Calculated properties

When the reactant adduct of the vapor-phase abstraction step Ga(C₂H₅)₃ + Br → Ga(CH₃CH)(C₂H₅)₂ + HBr (spin multiplicity 2) is calculated with r2SCAN-D4//ωB97X-D3(BJ) (remark: not checked against measurements), the 298 K enthalpy referenced to the isolated reactants is -180.1 kJ mol⁻¹. We ran r2SCAN+rVV10 on the band of the wag of CH2 bonded to C and Ir (one mode per cell) at the reacting site after the step Pt(MeCp)Me3 → C9H15Pt* + H* (Pt(MeCp)Me3 dissociates at a C-H bond of the ring's methyl) on Ir(111), with a quarter layer of O in fcc hollows (2×2) (1.0 nm² cell) (remark: not checked against measurements; the product may have lower forms) and found that its infrared intensity per cell for polarization perpendicular to the surface is 0.2 km/mol. When the etch step *Ti + *OH + HF(g) + NH3(g) → *Ti-F + H2O(g) + NH3(g) (HF turning OH into H2O, with NH3 as the proton's relay, with its F going to Ti) on hydroxylated tetragonal SrTiO₃(001), SrO-terminated, with 3.3 OH bridging two Sr and 3.3 lattice OH per nm² (1.21 nm^2 surface supercell) is calculated with r2SCAN+rVV10 (remark: the saddle covers only a later part of the step; the surface is metastable, as it has a lower form), the q_Bader(Ti, reacting atom) at the TS is 2.29 e, the q_Bader(O, reacting atom) at the TS is -1.29 e, the q_Bader(F, reacting atom) at the TS is -0.87 e and the q_Bader(N, reacting atom) at the TS is -1.17 e. We ran HISS on the N_O substitutional defect near the Al₂O₃/GaN(0001) interface (N-face (0001̄) GaN/a-Al₂O₃ interface 2, site 1.1 Å into the Al₂O₃, bonded to 3 Al) (remark: one site in one model; the same calculation in HSE06 missed its lab check) and found that its trap energy ET − EV for the +1/0 transition, with respect to the GaN valence band is 0.85 eV and its trap energy ET − EV for the 0/-1 transition, with respect to the GaN valence band is 2.33 eV. We ran DFT-HSE06 on the Cl(C)-Mg(Si) associate in 4H-silicon carbide (ground-state configuration in each charge state) (remark: its two charges lie on unlike sites or axes; not checked against measurements) and found that its defect level E(+1/0) − Ev, hydrostatic strain with ΔV/V₀ = -1.5% is 2.432 eV, its defect level E(+1/0) − Ev, hydrostatic strain with ΔV/V₀ = +1.5% is 2.372 eV, its (+1/0) charge transition level above the VBM at -2% biaxial strain in the (001) plane is 2.401 eV, its (+1/0) charge transition level above the VBM at +2% biaxial strain in the (001) plane is 2.202 eV, its defect level E(+1/0) − Ev in the most stable orientation, uniaxially stressed along [100] to -1% strain is 2.345 eV and its defect level E(+1/0) − Ev in the most stable orientation, uniaxially stressed along [100] to +1% strain is 2.340 eV. When Ga on Al's site next to N on O's site in α-Al2O3 (space group R-3c) (in its lowest form at each charge) is calculated with DD-r2SCAN (remark: not checked against measurements), the ΔV_rel (q = -1, EF = EV) is 5.9 Å3, the defect relaxation volume in charge state -1 at EF = E_CBM is -2.2 Å3, the dE_f/dε_∥ ((001) biaxial strain, tension positive, charge state -1, EF = E_VBM) is -259 meV/%, the strain sensitivity of the defect formation energy under [100] uniaxial tensile stress, signed minimum over orientations (q = -1, Fermi level at VBM) is -99 meV/% and the max. dE_f/dε over orientations (uniaxial stress ∥ [100], tensile ε > 0, q = -1, EF = E_VBM) is -82 meV/%. We ran HISS on the Ge(Si)-N(Si) associate in silicon (total magnetic moment 0 μB for q = +1 and 1 μB for q = 0) (remark: such values missed their lab check) and found that its relaxation energy in charge state +1, from the equilibrium geometry of charge state 0 is 0.23 eV, its Huang–Rhys factor S for relaxation in charge state +1 from the geometry of charge state 0 is 15, its effective vibrational energy ħΩ of the charge +1 state along the +1/0 configuration coordinate is 15 meV, its relaxation energy in charge state 0, from the equilibrium geometry of charge state +1 is 0.63 eV, its Huang–Rhys factor S for relaxation in charge state 0 from the geometry of charge state +1 is 32 and its effective vibrational energy ħΩ of the charge 0 state along the +1/0 configuration coordinate is 20 meV. We ran rev-vdW-DF2 on r2SCAN+rVV10 geometries on the reaction Si-Si + H2S → Si-SH + H-Si of one molecule with one Si-Si bond in hydrogenated amorphous silicon, with 10% H (modelled as H12Si108) (at one 2.45 Å bond picked for a low product, with the attacked Si bonded to 1 H and 3 Si, and the leaving Si to 4 Si at angles of 109°, 119° and 122° to the bond) (remark: barely checked against measurements; a learned potential made the glass; other bonds change too; some cells of the glass have a lower form; probably about 0.2 eV too low, to judge by coupled cluster on molecules) and found that its relative TS energy ΔETS (w.r.t. the gas-phase reactant and guest-free glass) is 1.08 eV. We ran DFT-r2SCAN on a Zn atom (bonded to 3 O; to 4 O without the defect; 1.86 Å from the defect) at an O vacancy (charge +2; the missing O was bonded to 4 Zn; nearest metals Zn at 1.6 Å, Zn at 1.9 Å, Zn at 2.2 Å, Zn at 2.5 Å and Zn at 3.1 Å) in Ga-Zn-O in the amorphous phase (Ga:Zn at. ratio 1:5) (remark: such values missed their lab check; a learned potential made the glass; includes a lasting rearrangement of the glass) and found that its C_Q(⁶⁷Zn) is 44.8 MHz and its quadrupole asymmetry parameter η is 0.11. When wurtzite Al0.67Sc0.33N with Zn on 8.33% of the cation sites and Ti on 8.33% of the cation sites (stress-free, one quasi-random Al24Sc16Ti4Zn4N48 cell, uniform polarization reversal through the layered hexagonal structure) is calculated with HSE06 on r2SCAN+rVV10 geometries (remark: not checked against measurements), the activation barrier for ferroelectric switching is 47.5 meV per formula unit. We ran r2SCAN+rVV10 on a shorted capacitor of polar (Pca21) ZrO2 (001) between Mo(110) electrodes (8 cation planes thick, bcc Mo strained to fit the film, abrupt single-domain model, polarization counted from cubic fluorite, with 1/2 O added and 1/2 H added for each outermost cation at its top interface, polarized away from the top interface, planes counted from the interface that the polarization points away from) (remark: not checked against measurements) and found that its cation–anion polar displacement along the film normal in cation plane 7 is 0.29 Å. When the reaction O-H* + O-Mg(OH)* → (O)2Mg* + H2O (condensation; following O-H* + MgCp2 → O-Mg(C5H5)* + CpH and then O-Mg(C5H5)* + H2O → O-Mg(OH)* + CpH; the grafted Mg is bonded to one O and two OH of the surface) on SiO₂ (amorphous, OH coverage 4.1 nm⁻²) (slab area 1.45 nm² per cell) is calculated with HSE06-D3(BJ)//r2SCAN+rVV10 (remark: one patch of a glass that a learned potential made; the starting surface has a lower form), the post-reaction slab LUMO (vs. vacuum, any volatile product removed) is -1.78 eV. We ran RPBE//rev-vdW-DF2 on the surface reaction SiBr₃Cl(a) → SiBr₃(a) + Cl(a) on the Si termination of hexagonal MoSi₂(101̄1) (remark: the surface itself rearranges; the reactant is unbound in this method, so this means little) and found that its energy barrier for the surface reaction from the adsorbed initial state is 1.21 eV. When an O atom (bonded to 3 Ga; 2.66 Å from the defect) at an O vacancy with two H 4.0 and 5.8 Å away (charge +2; as one H on metal and a hydroxyl; the missing O was bonded to 3 Ga; the metals nearest to the vacant site are Ga at 2.1 Å, Ga at 2.2 Å, Ga at 2.6 Å, Ga at 2.8 Å and Ga at 3.0 Å) in In-Ga-O in the amorphous phase (In:Ga at. ratio 1:5) is calculated with DFT-r2SCAN (remark: such values missed their lab check; a learned potential made the glass; includes a lasting rearrangement of the glass), the nuclear quadrupole coupling constant C_Q of ¹⁷O is 5.83 MHz and the quadrupole asymmetry parameter η is 0.14. We ran DFT-HSE06 on a Si dangling bond with three N back-bonds and added SH near the Si₃N₄ interface on the polar faces of GaN (1.0 Å inside the a-Si₃N₄ layer, measured from interface 2 with the N-face (0001̄) of GaN) (remark: one site in one model; one charge is only metastable; the glass itself may hold the carrier; a lower structure may be missing; the passivant also bonds to other atoms; the passivant doesn't stay bonded at the defect; the defect moves or rebonds away from this site; a nearby site is lower; a lower state of another sort isn't counted; this method missed its lab check) and found that its trap energy ET − EV for the +2/+1 transition, with respect to the GaN valence band is 3.89 eV. When the ligand transfer F* + SiHCl3 → Cl* + SiHFCl2, which hands Cl to a top La atom (originally bonded to 9 F) on (0001) LaF₃ surface (1.33 nm^2 surface supercell) is calculated with ωB97M-V//r2SCAN+rVV10 (remark: r2SCAN+rVV10 missed its lab check on barriers; a higher saddle may lie on the way; a more strongly bound state lies off this path; other bonds change too), the overall barrier height with desorption, max(Ej − Ei) for state j after state i is 0.55 eV.